Computed values

tetragonal YSn₂O₃Cl (P4/nmm, #129) by r2SCAN+rVV10 => shear modulus 35 GPa, elastic modulus 85 GPa